DFT results

## AgV2O6 in C2/c
r²SCAN results
mean atomic volume: 15 Å3/atom

## CsPbScTe3 in P21/m
r2SCAN+rVV10 results
energy above the convex hull: 53 meV/atom
crystal binding energy relative to isolated atoms: 3.70 eV atom⁻¹
density: 5.64 g/cc
E_form (SOC): -1.081 eV atom⁻¹

## Sc2HfGa in P4/mmm
r²SCAN results
DOS at the Fermi level: 0.86 per eV per atom

## VNi7Sb2As2 in I4/mmm
r²SCAN results
magnetic moment on the vanadium atom: 0.60 μ_B

## K4HBrCl2 in P2/m
r2SCAN+rVV10 shifted to the HSE06 gap results
n_∞: 1.57
electronic dielectric constant: 2.47
real part of the complex refractive index at 589 nm: 1.60
long-wavelength refractive-index anisotropy: 0.002
birefringence at 589 nm: 0.003
ν_d: 33

## LaMgAgZn in F-43m
r²SCAN results
B_0: 59 GPa

## Cs3HgCd2F9 in P-3m1
r²SCAN results
effective mass of electrons: 0.47 m₀

## PdAu in C2/m
r²SCAN results
bandwidth of hyperbolic dispersion: 0.00 eV
interband ε_2 averaged over 800–2500 nm: 35

## AgAuSnSe4 in Imma
r2SCAN+rVV10 results
Im ε_inter at ħω = 3 eV: 5.0
Im ε_inter at ħω = 5 eV: 8.9

## Sr2InSbSe5 in Cmc21
r2SCAN+rVV10 results
enthalpy of formation: -1.3 eV atom⁻¹

## Na2LiNiCl6 in P1
r2SCAN+U results
enthalpy of formation: -1.5 eV atom⁻¹

## Cu3Ag2Au4 in C2/m
r²SCAN results
distance between nearest copper atoms: 2.55 Å
Cu–Au nearest-neighbor distance: 2.67 Å
Cu–Ag nearest-neighbor distance: 2.74 Å

## Y3AuGa12 in P4/mmm
r²SCAN results
Im ε_inter at ħω = 0.5 eV: 80
Im ε_inter at ħω = 0.75 eV: 62
Im ε_inter at ħω = 1 eV: 58
Im ε_inter at ħω = 1.25 eV: 61
Im ε_inter at ħω = 1.5 eV: 48
Im ε_inter at ħω = 2 eV: 34

## RhCuSi in P4/nmm
r²SCAN results
ε′(633 nm): 12
ε″(633 nm): 23

## Fe2Pt3Cu2 in Cmmm
r²SCAN results
density of states at the Fermi level with spin-orbit coupling: 0.57 per eV per atom
cohesive energy with SOC: 4.82 eV atom⁻¹

## CsCaNpBr6 in P-31c
r2SCAN+U results
magnetic moment: 0.4 μB per atom